Computed values

When a C atom (in C6H16NSi; bonded to H, N and 2 C; one of 2 alike) of reacted SiH3(NiPr2) (split into C6H16NSi (on O) and H (on Hf)) on clean (-111)-oriented monoclinic HfO2 surface (coverage 0.76 × 10¹⁴ cm⁻²) is calculated with HSE06 ΔSCF on r2SCAN+rVV10 geometries (remark: not checked against measurements; other products may be lower), the core-level C 1s binding-energy shift (relative to C bonded to H, N and 2 C in gaseous SiH3(NiPr2)) is -0.21 eV. When a C atom (bonded to 1 C at 1.69 Å and 3 Si at 1.91 to 1.96 Å; bonded to the added C; 6.4 Å into the 4H-SiC from the interface at the Si face (0001) of 4H-SiC) at C on Si's site (charge 0; 5.8 Å into the 4H-SiC from the interface at the Si face (0001) of 4H-SiC) in a stack of SiO2 on the polar faces of 4H-SiC is calculated with r2SCAN ΔSCF on HSE06 geometries (remark: atoms' shifts narrowly missed their lab check; one small model of the interface), the C 1s BE shift vs. the same atom without the defect is 0.62 eV. We ran PBEsol ΔSCF on r2SCAN+rVV10 geometries on a C atom (in a molecule with no bond to the surface; bonded to N and 3 C; one of 2 alike) of intact adsorbed SiH2(NHtBu)2 on hydroxylated α-Al2O3(0001), with 15.3 bridging OH per nm² (coverage 0.73 per nm²) (remark: not checked against measurements) and found that its core-level C 1s binding-energy shift (relative to C bonded to N and 3 C in gaseous SiH2(NHtBu)2) is -0.80 eV. When a C atom (in C12H29N3Ta; bonded to N and 3 C) of reacted Ta(NtBu)(NEt2)3 (split into C12H29N3Ta (on Si) and C4H10N (on Si)) on bare Si(100) slab with p(2×2) dimer buckling (coverage 0.42 × 10¹⁴ cm⁻²) is calculated with r2SCAN ΔSCF on r2SCAN+rVV10 geometries (remark: not checked against measurements; other products may be lower), the core-level C 1s binding-energy shift (relative to C bonded to N and 3 C in gaseous Ta(NtBu)(NEt2)3) is 0.48 eV, the initial-state part of the C 1s shift (relative to C bonded to N and 3 C in gaseous Ta(NtBu)(NEt2)3) is 1.93 eV and the final-state (screening) part of the C 1s shift (relative to C bonded to N and 3 C in gaseous Ta(NtBu)(NEt2)3) is -1.45 eV. When a C atom (in C12H31AlN3; bonded to 3 H and C; 1.6 Å above the adsorbate-free surface's top heavy atom; one of 3 alike) of reacted Al(NEt2)3 (turned into C12H31AlN3 (with H from the slab, on O)) on α-cristobalite SiO2(101) with 4.9 Q³ silanols/nm² (coverage 0.61 × 10¹⁴ cm⁻²) is calculated with PBEsol ΔSCF on r2SCAN+rVV10 geometries (remark: not checked against measurements; other products may be lower), the core-level C 1s binding-energy shift (relative to C bonded to 3 H and C in gaseous Al(NEt2)3) is -0.15 eV. When a C atom (in C4H10AlO; bonded to 3 H and Al) of the adsorbed product of the step AlMe2(OiPr) → AlMe(OiPr)* + Me* on clean Ir(111) surface (coverage 0.98 × 10¹⁴ cm⁻²) is calculated with PBEsol ΔSCF on r2SCAN+rVV10 geometries (remark: not checked against measurements; the product may have lower forms), the C 1s core-level shift vs. C bonded to 3 H and Al in gaseous AlMe2(OiPr) (adsorbate-free surface work function added) is -0.88 eV. We ran HSE06 ΔSCF on r2SCAN+rVV10 geometries on a C atom (in C6H17N2Si; bonded to 3 H and N; C-N 1.49 Å) of reacted SiMe2(NMe2)2 (split into C6H17N2Si (on N and Si) and H (on N)) on bare β-Si3N4(0001) (coverage 0.67 per nm²) (remark: not checked against measurements; the surface is metastable, as it has a lower form; other products may be lower) and found that its ΔEb(C 1s) vs. C bound to 3 H and one N in gaseous (CH3)2Si[N(CH3)2]2 is -0.37 eV. We ran HSE06 ΔSCF on r2SCAN+rVV10 geometries on a C atom (bonded to 3 H and N; one of 6 alike) of intact adsorbed SiH(NMe2)3 on (-111)-oriented monoclinic ZrO2 after surface hydroxylation (4.5 × 10¹⁴ OH/cm² in bridging sites) (coverage 0.75 × 10¹⁴ cm⁻²) (remark: not checked against measurements; a bond of the surface opens) and found that its EB(C 1s) − EB(C 1s, C bonded to 3 H and N in gas-phase SiH(NMe2)3) is -0.56 eV.